HSE06 on r²SCAN geometries predicts that an H atom (of a hydroxyl; nearest O at 0.981 and 1.74 Å; its O has Zn at 1.97 Å (which has 4 O), In at 2.19 Å (5 O), In at 2.43 Å (4 O)) at interstitial H (charge -1; as a hydroxyl; nearest metals Zn at 2.4 Å, In at 2.5 Å, In at 2.5 Å, In at 2.6 Å and Ga at 2.9 Å) in low-density a-InGaZnO4 (ρ = 5.53 g/cm³) (remark: such values missed their lab check, which had only other elements; a learned potential made the glass; it may ionize in a larger cell; metals trap two of the electrons, and in HSE06 such forms are almost never as stable as charge +1) has a quadrupolar coupling C_Q(²H) of 0.242 MHz and a quadrupolar asymmetry of 0.09.

DFT (r2SCAN) predicts that an H atom (neighbours In at 1.75 Å (which has 3 O), In at 2.13 Å (5 O); nearest O at 2.60 and 2.63 Å) at interstitial H (charge -1; as H on metal; nearest metals In at 1.7 Å, In at 2.1 Å, Zn at 2.5 Å, In at 3.2 Å and In at 3.4 Å) in In-Ga-Zn oxide (amorphous, 2:1:1 metal atomic ratio) (remark: such values missed their lab check, which had only other elements; a learned potential made the glass; usually not the lowest form at this charge; includes a lasting rearrangement of the glass) has a quadrupolar coupling C_Q(²H) of 0.063 MHz and a quadrupolar asymmetry of 0.25.

HSE06 on r²SCAN geometries predicts that an H atom (neighbours Zn at 1.73 Å (which has 4 O), Ga at 1.74 Å (4 O); nearest O at 2.52 and 2.57 Å) at an O vacancy holding one H (charge -1; as H on metal; the missing O was bonded to 2 In, 1 Ga and 1 Zn; nearest metals Zn at 1.8 Å, In at 1.8 Å, Zn at 2.5 Å, In at 2.7 Å and In at 3.5 Å) in In-Ga-Zn oxide (amorphous, 4:1:1 metal atomic ratio) (remark: such values missed their lab check, which had only other elements; a learned potential made the glass; it may ionize in a larger cell; metals trap two of the electrons, and in HSE06 such forms are almost never as stable as charge +1) has a quadrupolar coupling C_Q(²H) of 0.054 MHz and a quadrupolar asymmetry of 0.31.